Simulation summary

Task: estimate the PET-OMat-S (machine-learned potential) result for Ir8Ni3 [C2/m].
Answer: formation energy from the elements 0.0 eV per atom

Task: estimate the SCAN result for AgCdSeF [P4/nmm].
Answer: DOS within ~0.2 eV of EF 0.119 states/eV per atom

Q: What does EAM (force field) give for CoCu5Al [I4mm]?
A: The atomic volume is 12 Å^3/atom.

Q: What does HSE06+BSE give for Cs3GaF6 [I4/mmm]?
A: The lowest direct exciton binding energy is 1.402 eV, the lowest photon energy hν with α ≥ 10 μm⁻¹ is 6.519 eV, the reflectance at 589 nm is 4.888 % and the n at 589 nm is 1.568.

Task: estimate the GGA-PBEsol result for AlGaNAs [Pmm2] (Pmm2 ordered phase, 22% dissimilar pairs).
Answer: computed band gap 0.0 eV

Q: What does TASK give for Sn3CdS4 [P-43m]?
A: The lowest photon energy hν with α ≥ 10 μm⁻¹ is 2.446 eV, the reflectance at 589 nm is 24.81 %, the n at 589 nm is 2.960, the 589 nm extinction coefficient is 0.254, the n at 193 nm is 1.693 and the 193 nm extinction coefficient is 1.782.

Task: estimate the r2SCAN+rVV10 result for SnGe3Se3Te [Pm] (+2.4% (001) biaxial strain).
Answer: direction-averaged hole mass mh (harmonic mean) 0.523 mₑ, total energy per atom referenced to zero strain 6.387 meV per atom and average in-plane stress (σxx + σyy)/2 (tensile > 0) 1.625 GPa

Q: What does HSE give for 3R-YCuO2 (+1.2% (10-10) biaxial strain)?
A: The computed band gap is 4.0 eV.
Experimentally, unstrained YCuO2 (phase not stated) has an optical gap of 3.5 eV.